Calculated properties

formula & symmetry & case & theory & specific surface energy [J/m^2] \\
\hline
Ga1 Mn1 V6 & Pm-3 & (1 1 0)-oriented surface, terminated by a half layer of V, with 2 V and MnGa beneath & DFT-r2SCAN & 2.72 \\
Cu3Au-type VIr3 & - & (1 1 1)-oriented surface, VIr3-terminated, with VIr3 beneath & DFT-r2SCAN & 2.75 \\
Co2 Y6 Zn1 & Immm & (1 0 1)-oriented surface, terminated by a half layer of Zn, with YCo beneath & DFT-r2SCAN & 1.15 \\
Au2 Ca1 Ga4 Y1 & Amm2 & (1 0 0)-oriented surface, terminated by a half layer of CaAu, with Ga beneath & DFT-r2SCAN & 1.22 \\
Ge1 In1 Te3 & P-31m & (10-13)-oriented surface, Te-terminated, with Te, a half layer of Ge, Te, In, Te and Te beneath & r2SCAN+rVV10 & 0.25 \\
B12 Mg1 Si2 & Pnma & (0 0 1)-oriented surface, MgB6-terminated, with Si beneath & DFT-r2SCAN & 2.81 \\
O4 S3 Sc4 & Amm2 & (1 0 0)-oriented surface, terminated by a half layer of ScO, with S beneath & DFT-r2SCAN & 0.98 \\
Li1 O3 & Imm2 & (1 1 0)-oriented surface, O-terminated, with LiO beneath & DFT-r2SCAN & 0.20 \\
Hf3Ti3NiSb2 & P-62m & (10-10) surface, ending in Hf over Sb & DFT-r2SCAN & 1.61 \\
Ca3 Ga4 & Immm & (1 0 1)-oriented surface, terminated by a half layer of Ca, with Ca and Ga beneath & DFT-r2SCAN & 0.88 \\
SmAuSn & P63mc & (10-10) surface, ending in AuSn over 2 Sm & DFT-r2SCAN & 1.36 \\
F6 Ga2 Mg1 & C2/c & (0 1 0)-oriented surface, terminated by 2 F, with 2 F and Mg beneath & DFT-r2SCAN & 0.27 \\
CsCl-type PrCd & - & (1 1 0)-oriented surface, PrCd-terminated, with PrCd beneath & DFT-r2SCAN & 0.86 \\
F2 La2 Ni1 O3 & Cccm & (1 1 0)-oriented surface, terminated by a half layer of Ni, with F beneath & r2SCAN+U & 1.13 \\
Au1 In4 Pd1 Sr2 & Amm2 & (0 1 0)-oriented surface, Au1 In4 Pd1 Sr2-terminated, with Au1 In4 Pd1 Sr2 beneath & DFT-r2SCAN & 0.88 \\
FeSbO2F2 & C2/c & (110) surface, ending in half a plane of F over half a plane of Fe, F, half a plane of F and SbO & r2SCAN+U & 0.67 \\
Al2 Sn2 Sr3 & Immm & (1 0 1)-oriented surface, terminated by a half layer of Sr, with Sn beneath & DFT-r2SCAN & 0.95 \\
Cu1 F1 O3 P1 & P-1 & (0 1 1)-oriented surface, F-terminated, with O beneath & DFT-r2SCAN & 0.07 \\
alpha-VIr & Cmmm & (110) surface, ending in V over Ir & DFT-r2SCAN & 2.56 \\
Ga2 S4 Sr1 & Cccm & (0 1 1)-oriented surface, terminated by 2 S, with Ga beneath & DFT-r2SCAN & 0.29 \\
S2 Sc4 Se1 & R-3m & (0001)-oriented surface, terminated by a half layer of Se, with Sc beneath & DFT-r2SCAN & 1.16 \\
Ni1 Pd1 Ti4 & P4/mmm & (1 0 1)-oriented surface, terminated by 2 Ti, with NiPd beneath & DFT-r2SCAN & 2.29 \\
La2 O2 Te1 & I4/mmm & (1 0 1)-oriented surface, La-terminated, with O beneath & DFT-r2SCAN & 0.88 \\
Dy1 Sb1 Sc1 & P4/nmm & (0 0 1)-oriented surface, Dy-terminated, with Sb beneath & r2SCAN+rVV10 & 1.02 \\
Cd1 Pt3 & Cmmm & (0 2 1)-oriented surface, Cd1 Pt3-terminated, with Cd1 Pt3 beneath & DFT-r2SCAN & 1.35 \\
Ba1 Co1 O7 P2 & P-1 & (0 1 0)-oriented surface, O-terminated, with O and O beneath & r2SCAN+U & 0.39 \\
Ti3TaC4 & Cmmm & (110) surface, ending in half a plane of Ti over 2 C & DFT-r2SCAN & 4.09 \\
MAX-phase V2GaC & - & (10-10)-oriented surface, terminated by a half layer of C, with V2Ga beneath & DFT-r2SCAN & 2.85 \\
Ba3 S4 Sr1 & P4/mmm & (1 1 0)-oriented surface, Ba3 S4 Sr1-terminated, with Ba3 S4 Sr1 beneath & r2SCAN+rVV10 & 0.46 \\
Na2Cu5Si4O14 & P-1 & (122) surface, ending in O (out of SiO) over O, Si, Si (out of SiO) and O & DFT-r2SCAN & 0.89 \\
Cu2 O3 Sr1 & Cmmm & (1 1 1)-oriented surface, O-terminated, with Cu beneath & DFT-r2SCAN & 0.86 \\
Si1 Zr8 & I4/mmm & (1 1 0)-oriented surface, terminated by 2 Zr, with Zr beneath & DFT-r2SCAN & 1.66 \\